DFT results

At the DFT-r2SCAN level, Eu4ZrN4 in C2/m, monoclinic shows a total magnetic moment per atom of 3.11 μB/atom.
At the DFT-r2SCAN level, Zn2Ti5N4 in P-3m1 shows a calculated density of 5.73 g/cm³, an energy above the convex hull of competing phases of 17 meV atom⁻¹, a cohesive energy of the solid of 5.62 eV atom⁻¹ and a N(EF) of 0.52 per eV per atom.